Calculated properties

* monoclinic TiDyO₃Cl (No. 12): hybrid DFT (HSE06) (remark: 4f levels left out) computed minimum direct energy gap 4.97 eV
* rhombohedral NiMg₃O₄ (No. 166): hybrid DFT (HSE06) computed minimum direct energy gap 5.41 eV, mass density 4.40 g/cm^3, signed distance to the hull of all other phases (positive above) 13 meV per atom
* monoclinic W₂TiO₈ (No. 15): hybrid DFT (HSE06) computed minimum direct energy gap 3.98 eV
* orthorhombic InScS₃ (No. 36): hybrid DFT (HSE06) computed minimum direct energy gap 2.88 eV